DFT results

In3Se2S (Cm, no. 8), two-dimensional (2D) nanosheet, 1 layer / PBE+D3(BJ) / conduction-band effective mass 0.21 m₀
Al2ZnP2I2 (Fmm2, no. 42) / DFT (LDA) / conduction-band effective mass 0.32 m₀